DFT results

Task: estimate the DFT (PBEsol) result for Ge substituting for Si in CoAl6Si2 (P31m) (1 in 12).
Answer: ΔE_sub 0.00 eV

Task: estimate the DFT-LDA result for a neutral strontium vacancy (12-fold site) in Sr4Zn (Pm-3m, #221) (35-atom cell, Sr-rich growth conditions) (remark: doubtful: it includes the strain energy of another functional's geometry).
Answer: formation energy 1.04 eV

Q: What does DFT (PBEsol) give for V2N (P42/mnm, #136)?
A: The density of electronic states g(E) within roughly 0.4 eV on either side of the Fermi level is 0.821 states/eV per atom.

Q: What does DFT (PBEsol) give for a (001) slab of ScCrO3 (Pnma, #62) (7.5 Å thick film) (remark: not the ground state)?
A: The EA is 3.93 eV.

Task: estimate the HSE06 hybrid DFT result for a (100) slab of YCuSb2 (P4/nmm, #129) (10.6 Å thick film).
Answer: computed energy gap 0.00 eV

Q: What does rev-vdW-DF2 give for a (101) slab of VWGe4 (P4/mmm, #123) (9.1 Å thick film)?
A: The density of electronic states g(E) within roughly 0.2 eV on either side of the Fermi level is 0.637 states/eV per atom.

Q: What does r2SCAN+D3(BJ) give for a mercury-on-gallium substitution (site 1 of 3) in monoclinic GaTe (C2/m, #12) (Hg doping level: 5.56%) (remark: doubtful)?
A: The total spin moment m_s of the cell is 0.251 μ_B and the largest on-site spin moment is 0.031 μ_B.

Q: What does DFT (PBEsol) give for LiInSe2 (R-3m, #166)?
A: The computed energy gap is 0.79 eV.
As measured, LiInSe2 (Pna21) has a band gap of 2.86 eV.

Q: What does PBEsol+D3 give for a (11-20) slab of Cs2SiH6 (P-3m1, #164) (8.6 Å thick film)?
A: The EA is 1.75 eV.

Task: estimate the r2SCAN meta-GGA result for a (0001) slab of Fe2Ni7 (P-31m, #162) (6.0 Å thick film).
Answer: surface energy σ 2.01 J m⁻²

Task: estimate the HISS result for InGa3Al3As7 (Cm, #8).
Answer: computed largest gap near E_F 1.411 eV and computed electronic gap between occupied and empty levels 1.411 eV

Task: estimate the r2SCAN meta-GGA result for a (10-10) slab of HfTiSi (P-62m, #189) (6.0 Å thick film).
Answer: work function Φ 3.94 eV

Q: What does r2SCAN meta-GGA give for a lead-on-copper substitution in MgCu2GeTe4 (I-42m, #121) (1/10 substitution)?
A: The computed largest gap near E_F is 0.270 eV and the computed electronic gap between occupied and empty levels is 0.000 eV.

Task: estimate the OFR2 result for WRuPdSi3 (Pmm2, #25).
Answer: density of electronic states g(E) within roughly 0.4 eV on either side of the Fermi level 0.233 states/eV per atom

Task: estimate the DFT (PBEsol) result for an antimony-on-copper substitution (site 1 of 2) in Ba2Cu3O4Br2 (Fmmm, #69) (1/9 substitution).
Answer: lattice parameter a 7.811 angstrom, b 7.817 angstrom, lattice parameter c 14.56 angstrom, doped-site bond distance d_avg, averaged over the 4 nearest neighbours 2.088 angstrom and ΔV/V (per-atom volumes) 0.332 %

Task: estimate the r2SCAN+rVV10 result for an iron-on-molybdenum substitution (15-fold site) in Mo4Ni3 (Cmmm, #65) (1/16 substitution).
Answer: spin polarization around the Fermi energy -4.57 %, total spin moment m_s of the cell 8.376 μ_B and largest on-site spin moment 3.058 μ_B

Q: What does DFT (PBEsol) give for a niobium-on-indium substitution (site 1 of 2) in InSb-IV (Cmcm, #63) (1/12 substitution)?
A: The lattice parameter a is 5.974 angstrom, the b is 6.139 angstrom, the lattice parameter c is 17.34 angstrom, the doped-site bond distance d_avg, averaged over the 8 nearest neighbours is 3.058 angstrom and the ΔV/V (per-atom volumes) is -2.752 %.

Q: What does HSE12s give for a (001) slab of anticotunnite Li2O (14.6 Å thick film)?
A: The ionization energy is 4.95 eV.

Q: What does HISS+SOC give for a (11-20) slab of ordered Ga0.75Al0.25P0.25As0.75 (P3m1, #156) (4.0 Å thick film)?
A: The EA is 3.50 eV.

Task: estimate the r2SCAN meta-GGA result for a (100) slab of TiVN (P21/c, #14) (10.0 Å thick film).
Answer: surface energy σ 3.02 J m⁻²

Task: estimate the BEEF-vdW result for Ti3Si5C8 (P3m1, #156).
Answer: computed largest gap near E_F 0.748 eV and computed electronic gap between occupied and empty levels 0.748 eV

Q: What does HSEsol give for a (11-20) slab of CsAcS2 (R-3m, #166) (8.9 Å thick film) (remark: doubtful: it includes the strain energy of another functional's geometry)?
A: The surface energy σ is 0.60 J m⁻².

Q: What does vdW-DF3-opt2 give for Mg substituting for Hf in Hf2Ge (I4/mcm) (1 in 16) (remark: doubtful: it includes the strain energy of another functional's geometry)?
A: The ΔE_sub is 1.73 eV.

Task: estimate the HISS result for a (11-20) slab of ordered Hg0.5Zn0.5S0.75Te0.25 (P3m1, #156) (4.0 Å thick film).
Answer: computed energy gap 3.27 eV

Task: estimate the optB88-vdW result for ordered Hf0.5Zr0.5TaTe4 (P-3m1, #164).
Answer: density of electronic states g(E) within roughly 0.4 eV on either side of the Fermi level 0.463 states/eV per atom

Task: estimate the r2SCAN+rVV10 result for W4Mo3CrC8 (Amm2, #38).
Answer: density of electronic states g(E) within roughly 0.4 eV on either side of the Fermi level 0.202 states/eV per atom

Task: estimate the DFT (PBEsol) result for a sulfur-on-nitrogen substitution (site 2 of 6) in Hf4Ti3CN6 (R3m, #160) (S doping level: 16.7%).
Answer: density of electronic states g(E) within roughly 0.4 eV on either side of the Fermi level 0.380 states/eV per atom

Task: estimate the HSE03 result for RuAlGa (Fdd2, #43).
Answer: computed energy gap 0.44 eV

Task: estimate the r2SCAN+D3(BJ) result for Ba2ZnSi2O7 (C2/c, #15).
Answer: computed largest gap near E_F 4.838 eV and computed electronic gap between occupied and empty levels 4.838 eV

Q: What does DFT-LDA give for a cadmium-on-lanthanum substitution in orthorhombic La2CuO4 (1/8 substitution)?
A: The density of electronic states g(E) within roughly 0.4 eV on either side of the Fermi level is 0.176 states/eV per atom.

Task: estimate the HSE06 hybrid DFT result for Mg6Rh2Pd (P-3m1) (remark: doubtful: it includes the strain energy of another functional's geometry).
Answer: ΔE_f -0.54 eV/atom

Q: What does r2SCAN+SOC give for a neutral nitrogen vacancy (next to 5 Mo and 1 Ti) in Ti5Mo3N4 (Pmm2, #25) (24 atoms/cell)?
A: The density of electronic states g(E) within roughly 0.4 eV on either side of the Fermi level is 0.607 states/eV per atom.